Calculated properties

Al5Ta3 (Pmmm, no. 47) | TM | average DOS within approximately ±0.2 eV of the Fermi level 0.484 states/eV per atom
Cu2FePd (P4mm, no. 99), uniaxial strain ε = +1% along [100] | LDA | average DOS within approximately ±0.2 eV of the Fermi level 0.661 states/eV per atom | Fermi-surface average of vF 3.911 10⁵ m/s | degree of spin polarisation around EF -47.01 % | highest spin moment of any atom 2.668 Bohr magnetons
AlBaGaPd (R3m, no. 160) | HSE06 | average DOS within approximately ±0.2 eV of the Fermi level 0.634 states/eV per atom | Fermi-surface average of vF 4.389 10⁵ m/s | shear modulus (VRH average) 22.21 GPa | Young's modulus (Voigt–Reuss–Hill average) 58.53 GPa | second-order elastic constant C11 117.1 GPa | second-order elastic constant C12 55.08 GPa
CNRu2Ta2 (Pm, no. 6) | PBEsol | average DOS within approximately ±0.2 eV of the Fermi level 0.578 states/eV per atom | shear modulus (VRH average) 79.58 GPa | Young's modulus (Voigt–Reuss–Hill average) 214.0 GPa | isotropically averaged Drude plasma energy 2.894 eV | (ρλ)_avg over directions 15.59 10⁻¹⁶ Ω m² | polycrystalline Poisson's ratio ν (Hill average) 0.344
full-Heusler InNi2Ti | r2SCAN+rVV10 | average DOS within approximately ±0.2 eV of the Fermi level 0.820 states/eV per atom | Fermi-surface average of vF 2.973 10⁵ m/s
B2Ir2RhSc (Cmmm, no. 65) | MS0 | average DOS within approximately ±0.2 eV of the Fermi level 0.326 states/eV per atom
VRh (Cmmm), +0.8% uniaxial strain along [001] | HSE06 | average DOS within approximately ±0.2 eV of the Fermi level 0.216 states/eV per atom | Fermi-surface average of vF 4.595 10⁵ m/s | total energy per atom referenced to zero strain 0.908 meV/atom | σ (uniaxial, tension positive) 2.875 GPa
GaIn2NSb2 (P3m1, no. 156) | OFR2 | average DOS within approximately ±0.2 eV of the Fermi level 0.202 states/eV per atom
B8 AlAs, -2.4% (0001) biaxial strain | PBEsol | average DOS within approximately ±0.2 eV of the Fermi level 0.235 states/eV per atom | Fermi-surface average of vF 6.244 10⁵ m/s | average of the two in-plane principal stresses (tension taken as positive) -4.133 GPa
MgNScZr2 (P4/mmm, no. 123) | PBEsol | average DOS within approximately ±0.2 eV of the Fermi level 0.479 states/eV per atom | shear modulus (VRH average) 81.63 GPa | Young's modulus (Voigt–Reuss–Hill average) 200.3 GPa | second-order elastic constant C11 256.2 GPa | second-order elastic constant C12 73.85 GPa | second-order elastic constant C13 61.21 GPa
Sb3SiV2 (P-4m2, no. 115) | HISS+SOC | average DOS within approximately ±0.2 eV of the Fermi level 0.274 states/eV per atom
Ag2CoSn (P6_3/mmc, no. 194), in the Mg2CoSn lattice | HSE06 (remark: doubtful: the run may have ended in a false, metastable or unconverged electronic or spin state) | average DOS within approximately ±0.2 eV of the Fermi level 0.273 states/eV per atom | degree of spin polarisation around EF -12.34 % | highest spin moment of any atom 1.869 Bohr magnetons
RuSn2 (I4/mcm, no. 140), -1% (110) biaxial strain | BEEF-vdW | average DOS within approximately ±0.2 eV of the Fermi level 0.724 states/eV per atom | total energy per atom referenced to zero strain 2.921 meV/atom | average of the two in-plane principal stresses (tension taken as positive) -2.252 GPa
W4Si3Ge (C2/m) | PBEsol (remark: doubtful: it relaxed to a cell whose proportions differ from the given one's by over 8%) | average DOS within approximately ±0.2 eV of the Fermi level 0.565 states/eV per atom | shear modulus (VRH average) 88.12 GPa | Young's modulus (Voigt–Reuss–Hill average) 233.3 GPa | polycrystalline Poisson's ratio ν (Hill average) 0.324 | vL (polycrystal) 5.191 km/s | isotropic aggregate VS 2.649 km/s
PRuSr (P4/nmm, no. 129), -0.8% (001) biaxial strain | LDA+SOC | average DOS within approximately ±0.2 eV of the Fermi level 0.543 states/eV per atom
O6PbPtSb (P312, no. 149) | HSE06 | average DOS within approximately ±0.2 eV of the Fermi level 0.291 states/eV per atom | shear modulus (VRH average) 60.21 GPa | Young's modulus (Voigt–Reuss–Hill average) 155.2 GPa | second-order elastic constant C11 264.9 GPa | second-order elastic constant C12 122.8 GPa | second-order elastic constant C13 77.79 GPa
AlNb2V3 (R-3m, no. 166) | HSE12s | average DOS within approximately ±0.2 eV of the Fermi level 0.807 states/eV per atom | shear modulus (VRH average) 71.81 GPa | Young's modulus (Voigt–Reuss–Hill average) 191.6 GPa | second-order elastic constant C11 273.1 GPa | second-order elastic constant C12 172.7 GPa | second-order elastic constant C13 124.7 GPa
Co3Ni (Pm-3m, no. 221), under 6 GPa | PBEsol | average DOS within approximately ±0.2 eV of the Fermi level 1.064 states/eV per atom | degree of spin polarisation around EF -71.66 % | highest spin moment of any atom 1.629 Bohr magnetons
Al2C2Nb (R-3m, no. 166) | HSE06 | average DOS within approximately ±0.2 eV of the Fermi level 0.204 states/eV per atom | shear modulus (VRH average) 112.0 GPa | Young's modulus (Voigt–Reuss–Hill average) 278.9 GPa | second-order elastic constant C11 454.3 GPa | second-order elastic constant C12 95.12 GPa | second-order elastic constant C13 58.24 GPa
La2CuZn (Pmm2) | PBEsol | average DOS within approximately ±0.2 eV of the Fermi level 0.761 states/eV per atom | Fermi-surface average of vF 3.674 10⁵ m/s | shear modulus (VRH average) 23.54 GPa | Young's modulus (Voigt–Reuss–Hill average) 60.76 GPa | isotropically averaged Drude plasma energy 3.962 eV | (ρλ)_avg over directions 14.87 10⁻¹⁶ Ω m²
Hf2S (P6_3/mmc, no. 194), -0.75% (0001) biaxial strain | HSE06 (remark: doubtful) | average DOS within approximately ±0.2 eV of the Fermi level 0.361 states/eV per atom
SrAgBi (P-6m2) | HSE06 | average DOS within approximately ±0.2 eV of the Fermi level 0.100 states/eV per atom
LiYSn2 (I4/mmm) | optB88-vdW | average DOS within approximately ±0.2 eV of the Fermi level 0.351 states/eV per atom | Fermi-surface average of vF 6.131 10⁵ m/s
AuCa2Mg3 (R-3m, no. 166) | optPBE-vdW (remark: doubtful) | average DOS within approximately ±0.2 eV of the Fermi level 0.679 states/eV per atom
BPtRh2Y (P4/mmm, no. 123), in the LaRh2PtB lattice | optB88-vdW | average DOS within approximately ±0.2 eV of the Fermi level 0.074 states/eV per atom
Au3In (P6_3/mmc, no. 194) | MS-PBEl | average DOS within approximately ±0.2 eV of the Fermi level 0.333 states/eV per atom
BW2 (I4/mcm, no. 140), uniaxial strain ε = +4.5% along [100] | r2SCAN+SOC | average DOS within approximately ±0.2 eV of the Fermi level 0.501 states/eV per atom | total energy per atom referenced to zero strain 30.73 meV/atom | σ (uniaxial, tension positive) 17.38 GPa
NiTa (P4/mmm, no. 123) | WC | average DOS within approximately ±0.2 eV of the Fermi level 0.929 states/eV per atom | Fermi-surface average of vF 4.537 10⁵ m/s | shear modulus (VRH average) 70.51 GPa | Young's modulus (Voigt–Reuss–Hill average) 192.9 GPa | second-order elastic constant C11 358.9 GPa | second-order elastic constant C12 173.3 GPa
Cu2In4Ni (R-3m, no. 166), (0001)-plane biaxial strain: +3%, cell clamped out of plane | AM05 | average DOS within approximately ±0.2 eV of the Fermi level 0.452 states/eV per atom | total energy per atom referenced to zero strain 17.52 meV/atom | average of the two in-plane principal stresses (tension taken as positive) 4.519 GPa
ordered W0.5Mo0.5Pt2 (P4/mmm, no. 123) | PBEsol+SOC | average DOS within approximately ±0.2 eV of the Fermi level 0.682 states/eV per atom
AgAuPdZr (Pmmm, no. 47) | HSE06 | average DOS within approximately ±0.2 eV of the Fermi level 0.525 states/eV per atom | Fermi-surface average of vF 5.480 10⁵ m/s | shear modulus (VRH average) 27.97 GPa | Young's modulus (Voigt–Reuss–Hill average) 78.31 GPa | polycrystalline Poisson's ratio ν (Hill average) 0.400 | vL (polycrystal) 3.811 km/s
ordered Nb0.2Ta0.8 (I4/mmm, no. 139), in the NbW4 lattice | r2SCAN+SOC | average DOS within approximately ±0.2 eV of the Fermi level 1.179 states/eV per atom